| Crystal | Case | Functional | Remark | Stable charge across the gap of β-Ga2O3 [e] |
|---|---|---|---|---|
| Si on Ga's site near the interface of amorphous SiO2 on β-Ga2O3(-201) | 2.5 Å into the β-Ga2O3 from interface 1 | HSE06 | one site in one model; shallow levels aren't counted | 1 |